Computed values

r2SCAN gives As replacing Ga near the interface between an Al2O3 overlayer and cation-terminated In0.5Ga0.5As(001) (9.3 Å into the In0.5Ga0.5As from interface 2, the lower cation-terminated (001) face of In0.5Ga0.5As against Al2O3, at a site bonded to 4 As) (remark: one site in one model; shallow levels aren't counted) a stable charge from the valence band maximum to the conduction band minimum of In0.5Ga0.5As of 1 e.